At the ωB97M-V//ωB97X-D3(BJ) level, gaseous YS (name: yttrium monosulfide) shows an Y-centred 5s character of the orbital holding the additional electron in the structurally relaxed anion of 78 %, an Y-centred 4d character of the orbital holding the additional electron in the structurally relaxed anion of 5 %, an excess-electron MO fraction outside the free atoms' occupied AO shells (optimized anion) of 12 % and an RMS orbital radius of the additional electron in the relaxed negative ion of 2.5 Å.
At the ωB97M-V//ωB97X-D3(BJ) level, gaseous Y(SH)2 (name: bis(sulfanyl)yttrium) shows an Y-centred 5s character of the orbital holding the additional electron in the structurally relaxed anion of 62 %, an Y-centred 4d character of the orbital holding the additional electron in the structurally relaxed anion of 24 %, an excess-electron MO fraction outside the free atoms' occupied AO shells (optimized anion) of 9 % and an RMS orbital radius of the additional electron in the relaxed negative ion of 2.4 Å.
According to ωB97M-V//ωB97X-D3(BJ), gaseous YO (name: yttrium monoxide) has an Y-centred 5s character of the orbital holding the additional electron in the structurally relaxed anion of 82 %, an excess-electron MO fraction outside the free atoms' occupied AO shells (optimized anion) of 14 % and an RMS orbital radius of the additional electron in the relaxed negative ion of 2.7 Å.